- amorphous SiO2 with 4.1 OH per nm², reaction [C2H3O2]* + HfCp(NMe2)3 → NMe2* + [C2H3O2]Hf(C5H5)(NMe2)2 (HfCp(NMe2)3 = (cyclopentadienyl)tris(dimethylamido)hafnium) at a full inhibitor layer of acetic acid (bound by AcOH + OH* → C2H3O2* + H2O; 3.4 per nm²), 1.45 nm² cell, gas at 10 Pa: transition-state theory on rev-vdW-DF2//r2SCAN+rVV10 (remark: not checked against measurements; an unconfirmed saddle; one patch of a glass that a learned potential made; the separated products may be too high; the slab has a lower form; with estimated vibrations) log10 of the net rate per site in s⁻¹, ignoring competing reactions (150 °C) -11.6, log10 of the net rate per site in s⁻¹, ignoring competing reactions (250 °C) -10.3, log10 of the net rate per site in s⁻¹, ignoring competing reactions (350 °C) -9.5